{"compound": "V₃In", "space_group": "P6₃/mmc", "method": "DFT-PBEsol", "volume per atom [A^3/atom]": 15.1}